- Cd2 Ge1 Si1 Sr2 [P4mm], in the unit cell of Sr2Mg2SiGe: DFT-r2SCAN (remark: doubtful) phonon-limited in-plane resistivity ρ_ab at 300 K 47.86 micro-ohm cm, phonon-limited resistivity along the c axis at 300 K 1062 micro-ohm cm, dimensionless electron–phonon coupling λ_el-ph 0.174, conduction-electron mean free path at 300 K 13.88 nm
- intermetallic Sc2ZnAl3 [R-3m]: DFT-r2SCAN phonon-limited in-plane resistivity ρ_ab at 300 K 20.20 micro-ohm cm, phonon-limited resistivity along the c axis at 300 K 16.52 micro-ohm cm, dimensionless electron–phonon coupling λ_el-ph 0.298, conduction-electron mean free path at 300 K 7.098 nm
- tantalum tungsten titanium carbide TaWTiC3 [R3]: DFT-PBEsol (remark: doubtful) phonon-limited in-plane resistivity ρ_ab at 300 K 97.87 micro-ohm cm, phonon-limited resistivity along the c axis at 300 K 130.8 micro-ohm cm, dimensionless electron–phonon coupling λ_el-ph 2.040, conduction-electron mean free path at 300 K 0.845 nm
- intermetallic Zr5Zn [P4/mmm]: DFT-r2SCAN phonon-limited in-plane resistivity ρ_ab at 300 K 63.27 micro-ohm cm, phonon-limited resistivity along the c axis at 300 K 156.6 micro-ohm cm, dimensionless electron–phonon coupling λ_el-ph 1.320, conduction-electron mean free path at 300 K 1.525 nm